First-principles data

| crystal | symmetry | theory | result |
|---|---|---|---|
| La3Ca2Sb3O14 | R-3m | HSE06 | calculated least direct gap 4.29 eV; calculated band gap with spin-orbit coupling 4.24 eV; calculated least direct gap with spin-orbit coupling 4.24 eV |
| Zn2Mg5Sr | Immm | r²SCAN | resistivity times mean free path along worst axis 14.4 ×10⁻¹⁶ Ω m² |
| BiCdSrBaSb | Cmc21 | r²SCAN+rVV10 | quadrupole coupling size (Bi) 494 MHz; highest NQR line (Bi) 77.7 MHz; field gradient Vzz (Sb) -19.7 ×10²¹ V/m²; field gradient's asymmetry (Sb) 0.61; quadrupole coupling size (Sb) 258 MHz; highest NQR line (Sb) 72.8 MHz |
| C13H9NOS | P21 | r²SCAN+rVV10 | formation energy -0.05 eV/atom |
| Rh4Zn3Sn | R-3m | r²SCAN | electrons per atom (filled shells, Sn 5p) 2.8; band centre from the Fermi level (filled shells, Sn 5p) -4.34 eV |
| BaAu4Sn6 | P-6m2 | r²SCAN | states at the Fermi level per eV per atom of its element (Ba 5d) 0.28; states at the Fermi level per eV per atom of its element (Au 5d) 0.082; states at the Fermi level per eV per atom of its element (Sn 5s) 0.096; states at the Fermi level per eV per atom of its element (Sn 5p) 0.39 |
| RbLuMgS3 | Cmcm | HSE06 | calculated band gap 3.96 eV |
| C20H20F6O4PS8 | P-1 | r²SCAN+rVV10 | mean Bader charge (C) 0.09 e; mean Bader charge (H) 0.07 e; mean Bader charge (P) 4.00 e; mean Bader charge (O) -1.12 e; mean Bader charge (S) 0.29 e; mean Bader charge (F) -0.83 e |